Calculated properties

Within PBE0-D3(BJ), gaseous Si(NEt2)(OMe)3 is found to have a Si-N distance (centre to ligand) of 1.698 Å, a Si-O distance (centre to ligand) of 1.636 Å, an intrinsic atomic orbital charge on the central Si of 1.73 e and a Bader charge on the central Si of 3.24 e.
the fourth transition state in the aqueous cleavage of the Si-N bond of Si(NH2)2F-NHSiH3 (a cluster model of silicon nitride) by H3PO4 (2 further explicit waters, etchant at 1 mol/L, associative path; at this point: H transfer) was studied in B3LYP-D4/C-PCM, where its Si-N distance (bond to the leaving group) equals 1.770 Å and its magnitude of the imaginary frequency equals 774 cm-1.
Within B3LYP-D4/C-PCM, the second saddle point on the path by which water, aided by HF, cleaves the Si–N bond of the silicon nitride model compound Si(NHSiH3)3-NH2 in aqueous solution (3 further explicit waters, etchant at 1 mol/L, associative path; at this point: Si-N breaks) is found to have a Si-N distance (bond to the leaving group) of 2.479 Å and a magnitude of the imaginary frequency of 112 cm-1.
Within B3LYP-D4/C-PCM, the sixth transition state in the aqueous cleavage of the Si-N bond of Si(NH2)2F-NHSiH3 (a cluster model of silicon nitride) by F⁻ (6 further explicit waters, etchant at 1 mol/L, associative path; at this point: H transfer) is found to have a Si-N distance (bond to the leaving group) of 1.821 Å and a magnitude of the imaginary frequency of 860 cm-1.
the second transition state in the aqueous cleavage of the Si-N bond of Si(OH)3-NHSiH3 (a cluster model of silicon nitride) by H2F3⁻ (3 further explicit waters, etchant at 1 mol/L, associative path; at this point: Si-N breaks) was studied in B3LYP-D4/C-PCM, where its Si-N distance (bond to the leaving group) equals 2.413 Å and its magnitude of the imaginary frequency equals 159 cm-1.
Within B3LYP-D4/C-PCM, the sixth intermediate in the aqueous cleavage of the Si-N bond of Si(NH2)2F-NHSiH3 (a cluster model of silicon nitride) by HF (6 further explicit waters, etchant at 1 mol/L, associative path; at this point: adduct) is found to have a Si-N distance (bond to the leaving group) of 2.002 Å, a Si-O distance (new bond) of 1.727 Å and an angle between the new bond and the bond to the leaving group of 91 degrees.
Within B3LYP-D4/C-PCM, the fourth intermediate in the aqueous cleavage of the Si-N bond of Si(NH2)3-N(CH3)SiH3 (a cluster model of SiCN) by water (helped by H3PO4) (3 further explicit waters, etchant at 1 mol/L, associative path; at this point: adduct) is found to have a Si-N distance (bond to the leaving group) of 1.784 Å.
the fourth transition state in the aqueous cleavage of the Si-N bond of Si(OSiH3)2(NH2)-NHSiH3 (a cluster model of silicon oxynitride) by HF (3 further explicit waters, etchant at 1 mol/L, associative path; at this point: Si-N breaks) was studied in B3LYP-D4/C-PCM, where its Si-N distance (bond to the leaving group) equals 2.707 Å and its magnitude of the imaginary frequency equals 81 cm-1.
the third intermediate in the aqueous cleavage of the Si-N bond of Si(NH2)F2-NH2 (a cluster model of silicon nitride) by HF with H3O⁺ (3 further explicit waters, etchant at 1 mol/L, its parts already together, associative path; at this point: adduct) was studied in B3LYP-D4/C-PCM, where its Si-N distance (bond to the leaving group) equals 1.878 Å.
the first intermediate in the aqueous cleavage of the Si-N bond of Si(NH2)3-NHBH2 (a cluster model of SiBN) by acid hydrolysis with H3O⁺ (3 further explicit waters, etchant at 1 mol/L, associative path; at this point: adduct) was studied in B3LYP-D4/C-PCM, where its Si-N distance (bond to the leaving group) equals 1.766 Å, its Si-O distance (new bond) equals 1.895 Å and its angle between the new bond and the bond to the leaving group equals 88 degrees.
the third transition state of H3PO4-aided water attack on the silicon nitride model cluster Si(OH)3-N(SiH3)2 in aqueous solution (Si–N cleavage pathway) (3 further explicit waters, etchant at 1 mol/L, associative path; at this point: Si-N breaks) was studied in B3LYP-D4/C-PCM, where its Si-N distance (bond to the leaving group) equals 2.336 Å and its magnitude of the imaginary frequency equals 170 cm-1.
Within B3LYP-D4/C-PCM, the fourth transition state in the aqueous cleavage of the Si-N bond of Si(NH2)2F-NHSiH3 (a cluster model of silicon nitride) by water (helped by H2SO4) (3 further explicit waters, etchant at 1 mol/L, its parts already together, associative path; at this point: H transfer) is found to have a Si-N distance (bond to the leaving group) of 1.767 Å and a magnitude of the imaginary frequency of 530 cm-1.
Within PBE0-D3(BJ), gaseous Si(NMe2)3(OSiMe3) is found to have a Si-N distance (centre to ligand) of 1.716 Å, a Si-O distance (centre to ligand) of 1.634 Å, an intrinsic atomic orbital charge on the central Si of 1.57 e and a Bader charge on the central Si of 3.19 e.
the third transition state in the aqueous cleavage of the Si-N bond of Si(CH3)(NH2)2-NHSiH3 (a cluster model of SiCN) by water (3 further explicit waters, in pure water, associative path; at this point: H transfer) was studied in B3LYP-D4/C-PCM, where its Si-N distance (bond to the leaving group) equals 2.082 Å and its magnitude of the imaginary frequency equals 770 cm-1.
the first intermediate in the aqueous cleavage of the Si-N bond of SiF-NH at a corner of the cage Si4(NH)6, whose other corners bear H (a cluster model of silicon nitride) by water (helped by H3PO4) (3 further explicit waters, etchant at 1 mol/L, associative path; at this point: adduct) was studied in B3LYP-D4/C-PCM, where its Si-N distance (bond to the leaving group) equals 1.736 Å, its Si-O distance (new bond) equals 1.728 Å and its angle between the new bond and the bond to the leaving group equals 124 degrees.
the fourth transition state in the aqueous cleavage of the Si-N bond of Si(NH2)3-NHSiH3 (a cluster model of silicon nitride) by OH⁻ with N(CH3)4⁺ (3 further explicit waters, etchant at 1 mol/L, its parts already together, associative path; at this point: H transfer) was studied in B3LYP-D4/C-PCM, where its Si-N distance (bond to the leaving group) equals 1.980 Å and its magnitude of the imaginary frequency equals 156 cm-1.
Within ωB97X-D3(BJ), the transition state of the gas-phase reaction Si(CH3)3(N(CH3)2) + Si(NH2)4 → Si(CH3)3(NHSi(NH2)3) + HN(CH3)2 (singlet path; second reactant: a molecular model of an amino group; surface modeled: silicon nitride) is found to have a Si-N distance (breaking bond) of 1.90 Å, a Si-N Mayer bond order (breaking bond) of 0.74, a H-N distance (breaking bond) of 1.51 Å, a H-N Mayer bond order (breaking bond) of 0.29, a Si-N distance (forming bond) of 2.34 Å and a Si-N Mayer bond order (forming bond) of 0.41.
the third transition state of H3PO4-aided water attack on the silicon nitride model cluster Si(NH2)3-NHSiF3 in aqueous solution (Si–N cleavage pathway) (3 further explicit waters, etchant at 1 mol/L, associative path; at this point: 2 H transfers) was studied in B3LYP-D4/C-PCM, where its Si-N distance (bond to the leaving group) equals 1.742 Å and its magnitude of the imaginary frequency equals 673 cm-1.
the third transition state in the aqueous cleavage of the Si-N bond of Si(NH2)3-NHSiH3 (a cluster model of silicon nitride) by water (3 further explicit waters, in pure water, associative path; at this point: H transfer) was studied in B3LYP-D4/C-PCM, where its Si-N distance (bond to the leaving group) equals 2.053 Å and its magnitude of the imaginary frequency equals 638 cm-1.
Within B3LYP-D4/C-PCM, the first transition state in the aqueous cleavage of the Si-N bond of Si(NH2)2-NH in the ring Si(NH2)2NH(SiH2NH) (a cluster model of silicon nitride) by water (3 further explicit waters, in pure water, associative path; at this point: Si-O forms and H transfer) is found to have a Si-N distance (bond to the leaving group) of 1.726 Å, a magnitude of the imaginary frequency of 50 cm-1, a Si-O distance (forming bond) of 2.786 Å and an angle between the forming bond and the bond to the leaving group of 167 degrees.
the fourth intermediate in the aqueous cleavage of the Si-N bond of Si(NH2)3-NHCH3 (a cluster model of SiCN) by HF with H3O⁺ (3 further explicit waters, etchant at 1 mol/L, its parts already together, associative path; at this point: adduct) was studied in B3LYP-D4/C-PCM, where its Si-N distance (bond to the leaving group) equals 1.981 Å.
the sixth transition state in the aqueous cleavage of the Si-N bond of Si(NH2)3-NHSi(CH3)3 (a cluster model of SiCN) by acid hydrolysis with H3O⁺ (3 further explicit waters, etchant at 1 mol/L, associative path; at this point: Si-N breaks) was studied in B3LYP-D4/C-PCM (remark: the vibrations don't confirm a saddle), where its Si-N distance (bond to the leaving group) equals 3.185 Å and its magnitude of the imaginary frequency equals 29 cm-1.
the third transition state in the aqueous cleavage of the Si-N bond of SiF2-NH in the ring SiF2NH(SiH2NH)2 (a cluster model of silicon nitride) by HF with H3O⁺ (3 further explicit waters, etchant at 1 mol/L, its parts already together, associative path; at this point: Si-N breaks) was studied in B3LYP-D4/C-PCM, where its Si-N distance (bond to the leaving group) equals 2.657 Å and its magnitude of the imaginary frequency equals 62 cm-1.
the third transition state in the aqueous cleavage of the Si-N bond of Si(NHSiH3)2(OH)-NHSiH3 (a cluster model of silicon nitride) by HF with HCl (3 further explicit waters, etchant at 1 mol/L, its parts already together, associative path; at this point: Si-N breaks) was studied in B3LYP-D4/C-PCM, where its Si-N distance (bond to the leaving group) equals 2.589 Å and its magnitude of the imaginary frequency equals 110 cm-1.